hexagonal Ti3GeN2 [#194] by DFT-PBEsol => shear modulus 127 GPa, Young's modulus 317 GPa